DFT results

Within r2SCAN+rVV10, an F atom (bonded to Pt of the surface; one of 2 alike) of reacted F2 (split into 2 × F (on Pt)) on clean Pt(111) (coverage 0.94 per nm²) (remark: other products may be lower) is found to have an adsorbate–surface F–Pt bond length of 1.94 Å and a vertical offset Δz from the highest non-H atom of the pre-adsorption surface of 2.0 Å.